Calculated properties

- Mo growth on Mo(321) by thermal ALD, half-cycle A: MoCl$_{4}$, half-cycle B: Al(CH$_{3}$)$_{3}$, doses: 10 Pa for 2 s then 100 Pa for 10 s, with 5 s purges: a mean-field microkinetic model on r2SCAN+rVV10//rev-vdW-DF2 (worse than guessing on published processes) (remark: this model missed its lab check; every site acts as a step edge in the model; saturation is unsure, as dense layers rebuild the surface; no growth of Mo, with solid C favoured; that may be false, as this functional puts deposition too far uphill) net Mo loading per cycle at T = 100 °C 0.00 atoms/nm², net Mo loading per cycle at T = 200 °C 0.00 atoms/nm², net Mo loading per cycle at T = 300 °C 0.00 atoms/nm², net Mo loading per cycle at T = 400 °C 0.00 atoms/nm²